DFT results

At the PBEsol level, rhombohedral intermetallic Ba<sub>2</sub>CoGa [R3m] (remark: without LO-TO splitting) shows a highest Γ-point phonon frequency of 201 cm-1.
According to PBEsol, tetragonal beryllium cadmium oxide (BeCdO<sub>2</sub>) [I-42d] (at 4.5 GPa) (remark: without LO-TO splitting) has a highest Γ-point phonon frequency of 734 cm-1.
At the r²SCAN level, monoclinic rubidium thallium indium chloride (RbTlIn<sub>2</sub>Cl<sub>4</sub>) [P2/m] (+2.4% biaxial strain parallel to (010)) (remark: without LO-TO splitting) shows a highest Γ-point phonon frequency of 148 cm-1.
At the MACE-MPA-0 (machine-learned potential) level, orthorhombic intermetallic LaIrCu [Imma] (remark: without LO-TO splitting) shows a highest Γ-point phonon frequency of 207 cm-1.
At the HSE06 level, orthorhombic intermetallic TaW<sub>5</sub> [Cmmm] (remark: without LO-TO splitting) shows a highest Γ-point phonon frequency of 228 cm-1.
At the r2SCAN+D3(BJ) level, ordered ZrS<sub>0.5</sub>Se<sub>0.5</sub>Te [P3m1] (at 1 GPa) (remark: without LO-TO splitting) shows a highest Γ-point phonon frequency of 294 cm-1.
At the r2SCAN+D3(BJ) level, Ba2CaCl6 [P-62m] (on the lattice of Ba2SrCl6) (remark: without LO-TO splitting) shows a highest Γ-point phonon frequency of 232 cm-1.
At the LDA level, LiNaMoO4 [I-4] (remark: without LO-TO splitting) shows a highest Γ-point phonon frequency of 909 cm-1.
According to MACE-MPA-0 (machine-learned potential), monoclinic Zn<sub>4</sub>AsPN<sub>6</sub> [Cm] (remark: without LO-TO splitting) has a highest Γ-point phonon frequency of 859 cm-1.
At the PBEsol level, HfTiSi [Ima2] (remark: without LO-TO splitting) shows a highest Γ-point phonon frequency of 401 cm-1.
At the rVV10 level, InGa2Te2Se [Cm] (+1.5% biaxial strain in the (001) plane) (remark: without LO-TO splitting) shows a highest Γ-point phonon frequency of 253 cm-1.
According to PBEsol, orthorhombic strontium cadmium oxide (Sr<sub>2</sub>CdO<sub>3</sub>) [Imm2] (+2.4% (001) biaxial strain, out-of-plane dimension fixed) (remark: doubtful: the cells may differ in a second way, such as a distortion that only some of them made, so their differences needn't come from the stated change; without LO-TO splitting) has a highest Γ-point phonon frequency of 446 cm-1.